First-principles data

According to r²SCAN+rVV10, Ca₂NI in R-3m, No. 166 has a ρ_calc of 4.09 g/cc, a ΔE vs. competing phases of -87 meV per atom and a cohesive energy of 4.09 eV per atom.
At the DFT (r2SCAN) level, MgHfOsSn in F-43m, No. 216 shows a net magnetization of 0.00 Bohr magnetons per atom.